Task: estimate the GGA-PBEsol result for BaCaZrTiO6 (F-43m, no. 216) (remark: doubtful: the cell and its end members may not have kept one structure).
Answer: Ba2ZrTiO6–Ca2ZrTiO6 mixing energy (Fm-3m endmembers as reference) 9.358 meV/atom